diamond cubic Si, substitutional C atom, neutral charge state; r²SCAN; distance between C and its 4 nearest Si neighbours: 2.02 Å; spring constant along the C–Si axis for each of the 4 nearest Si atoms: 5.2 eV/Å²